First-principles data

crystal & symmetry & case & functional & remark & result \\
\hline
Cu & Fm-3m & Ir migration by the vacancy mechanism, on Cu's site, paired with a vacancy of Cu & PBEsol on r2SCAN geometries & not checked against measurements & migration barrier (in all three dimensions) 1.54 eV; top of the highest hop in which the guest moves (above the lowest guest-vacancy pair) 1.54 eV; solute-vacancy binding energy (positive if they attract) 0.03 eV \\
Hf$_{0.5}$Zr$_{0.5}$O$_2$ with the monoclinic P21/c structure, N incorporated on 6.25% of anion sites, O-site vacancies (3.12%) providing charge compensation & - & no applied stress, one SQS realization with cell contents Hf$_{16}$Zr$_{16}$O$_{58}$N$_4$ & r2SCAN+rVV10 & not checked against measurements & Hill bulk modulus 215 GPa; Hill shear modulus 98 GPa \\
isolated neutral Si–Y diatomic system & - & lowest electronic state obtained, classical binary collision, repulsive part of the potential only, energy in the centre-of-mass frame & scalar-relativistic ωB97M-V & not checked against measurements & momentum-transfer cross section (at 100 eV) 3.94 Å²; momentum-transfer cross section (at 300 eV) 2.27 Å²; momentum-transfer cross section (at 1000 eV) 1.08 Å²; momentum-transfer cross section (at 3000 eV) 0.506 Å² \\
amorphous indium gallium zinc oxide with an atomic ratio of In:Ga:Zn = 4:2:3 & - & O atom (bonded to 1 In, 1 Ga and 1 Zn at 1.85 to 2.18 Å), quenched sample no. 4, free of defects & HSE06 on r2SCAN geometries & such values missed their lab check; a learned potential made the glass & quadrupole coupling C_Q of ¹⁷O 4.92 MHz \\
gaseous NiOBr⁻ & - & triplet, anion of: bromooxonickel & ωB97X-D3(BJ) & - & Hirshfeld charge on the Ni atom -0.02 e; Hirshfeld charge on the O atom -0.54 e; Hirshfeld charge on the Br atom -0.44 e; Hirshfeld spin population on the Ni atom 1.28; Hirshfeld spin population on the O atom 0.66; Hirshfeld spin population on the Br atom 0.06 \\
bond-breaking step that turns adsorbed SiH$_2$I into adsorbed SiHI plus hydrogen adatom on Co/Si-terminated CoSi(100) & - & - & rev-vdW-DF2 & not checked against measurements; a bond is so stretched that an adsorbate may be little more than its pieces & reaction energy (each species adsorbed separately) 0.25 eV \\
Ru(0001) (clean surface) & - & reaction Ru(tmm)(CO)3 → C7H5O3Ru* + H* (by C-H scission; Ru(tmm)(CO)3 = tricarbonyl(trimethylenemethane)ruthenium) at a full inhibitor layer of pentanenitrile (bound by BuCN → C5H8N* + ½ H2; 2.5 per nm²), less one molecule per cell,, 1.57 nm² supercell & r2SCAN+rVV10 & - & Bader charge of the reacting Ru atom at the transition state 0.11 e; Bader charge of the reacting C atom at the transition state -0.30 e; Bader charge of the reacting H atom at the transition state -0.04 e \\
amorphous indium gallium zinc oxide with an atomic ratio of In:Ga:Zn = 3:2:1 & - & O atom (bonded to 2 In, 1 Ga and 1 Zn at 1.86 to 2.23 Å), quenched sample no. 1, free of defects & HSE06 on r2SCAN geometries & such values missed their lab check; a learned potential made the glass & quadrupole coupling C_Q of ¹⁷O -1.56 MHz \\
7-layer MoSe$_2$ with AbA BcB CaC AbA BcB CaC AbA stacking & - & stacking written from the bottom layer up, anion sites capitalized & optB86b-vdW & not checked against measurements & lattice constant (fixed at the lone layer's) 3.291 Å; interlayer binding energy (per interface) 24.98 meV/Å²; electrostatic potential step (vacuum above minus below) -316.5 mV; out-of-plane 2D polarization (positive upward) -2.802 pC/m \\
CHCOH* dissociation to CCOH* + H* at the (211) surface of rhodium & - & - & RPBE//rev-vdW-DF2 & not checked against measurements & reaction energy (each species adsorbed separately) -0.29 eV \\
non-resonant production of the fragment ion pair Fe⁻ + CO⁺ by electron impact on gaseous Fe(CO) & - & - & PBE0-D3(BJ)//ωB97X-D3(BJ) & not checked against measurements; a ground state's spin is unsure; the neutral has a lower form & thermochemical threshold energy at 0 K 14.30 eV \\
amorphous indium gallium zinc oxide with an atomic ratio of In:Ga:Zn = 3:1:2 & - & O atom (bonded to 3 In and 1 Ga; 2.75 Å from the defect) at an O vacancy holding two H (charge 0; as two H on metals; the missing O was bonded to 2 In, 1 Ga and 1 Zn; nearest metals In at 2.1 Å, In at 2.1 Å, Ga at 2.3 Å, Zn at 2.8 Å and Ga at 3.3 Å) & HSE06 on r2SCAN geometries & such values missed their lab check; a learned potential made the glass; includes a lasting rearrangement of the glass & quadrupole coupling C_Q of ¹⁷O -3.15 MHz \\
beta-Si$_3$N$_4$ & - & P–C complex (P$_\text{Si}$–C$_\text{Si}$), charge -3, atom: P with 3 N at 1.53 to 1.72 Å and 1 C at 1.79 Å, part of the defect & r2SCAN ΔSCF & such values missed their lab check, which had only other elements & core-level P 2p binding-energy shift (relative to P on Si's site at charge +1) -3.75 eV; initial-state part of the P 2p shift (relative to P on Si's site at charge +1) -3.65 eV; final-state (screening) part of the P 2p shift (relative to P on Si's site at charge +1) -0.10 eV \\
CCCH$_2$CH(O)O* dissociation to CCCH$_2$CHO* + O* at the (110) surface of tungsten & - & - & r2SCAN+rVV10//rev-vdW-DF2 & not checked against measurements & reaction energy (each species adsorbed separately) -0.93 eV \\
rock-salt AlN co-doped with 16.7 at.% Zn and 16.7 at.% Hf (cation basis) & - & no applied stress, one SQS realization with cell contents Al$_{32}$Zn$_8$Hf$_8$N$_{48}$ & r2SCAN+rVV10 & - & volume per cation site 18.50 Å³ \\
Ni in place of one Ti atom 1.8 Å below the Si-terminated C54-TiSi2(111) surface & - & axes a < b < c & RPBE on rescaled rev-vdW-DF2 geometries & the same calculation in rev-vdW-DF2 missed its lab check on pure metals; the clean surface is partly reconstructed & substitution energy (Ni taken from ferromagnetic solid Ni, Ti returned to solid Ti) 1.57 eV; segregation energy (from the like site 4.7 Å deep, negative if this site is favored) -0.34 eV \\